TaN [P-6m2], WC-type, uniaxial tension along [2-1-10], other stress components relaxed
functional: r2SCAN meta-GGA
distance between the Ta-N neighbours that the load stretches most (at 12.5% tensile strain): 2.325 Å
distance between the Ta-N neighbours that the load stretches most (at 15% tensile strain): 2.345 Å
distance between the Ta-N neighbours that the load stretches most (at 17.5% tensile strain): 2.366 Å
distance between the Ta-N neighbours that the load stretches most (at 20% tensile strain): 2.388 Å
distance between the Ta-N neighbours that the load stretches most (at 22.5% tensile strain): 2.409 Å
distance between the Ta-N neighbours that the load stretches most (at 25% tensile strain): 2.426 Å